{"compound": "I41/amd HfSiO4(110) on Fm-3m BaSe(100)", "method": "r2SCAN+rVV10 with HSE06 band edges", "valence band step from BaSe to HfSiO4 [eV]": -3.09, "conduction band step from BaSe to HfSiO4 [eV]": 1.53}
{"compound": "osmium on a silicon(111) substrate", "method": "r²SCAN", "interface energy [J m-2]": 1.00}
{"compound": "P42/mnm ZnF2(100) on Cmce Ba5Sb4(100), fit 2", "method": "r2SCAN+rVV10", "work of separation [J m-2]": 1.79, "smallest cross-interface atomic separation [angstrom]": 2.44, "interfacial dipole [eV]": 0.981}
{"compound": "antimony selenide (100) (Pnma) covered by lanthanum copper oxyselenide (102) (P4/nmm)", "method": "r2SCAN+rVV10 with HSE06 band edges", "valence band step from Sb2Se3 to LaCuOSe [eV]": 0.869, "conduction band step from Sb2Se3 to LaCuOSe [eV]": 2.15}
{"compound": "zinc tin arsenide (110) (I-42d)/barium titanate (100) (P4mm) junction, coincidence cell 3", "method": "r2SCAN+rVV10", "work of separation [J m-2]": 0.654, "smallest cross-interface atomic separation [angstrom]": 2.06, "interfacial dipole [eV]": 0.0166}
{"compound": "orthorhombic Ga2GeO5", "space_group": "Pnnm", "method": "DD-r2SCANH with spin-orbit coupling", "theoretical VBM–CBM gap [eV]": 6.17}
{"compound": "amorphous SiO2/HfO2 with an oxide layer of 50% Pr and 50% Sc", "method": "r²SCAN", "remark": "a learned potential made the glass", "threshold voltage shift ΔVth [V]": -0.408, "added stack thickness Δt [angstrom]": 2.50, "formation energy per cation from the crystalline oxide [eV]": -0.144}
{"compound": "strontium dialuminate (100) (C2/c) covered by strontium fluoride (111) (Fm-3m)", "method": "r2SCAN+rVV10 with HSE06 band edges", "valence band step from SrAl4O7 to SrF2 [eV]": -2.97, "conduction band step from SrAl4O7 to SrF2 [eV]": 0.508}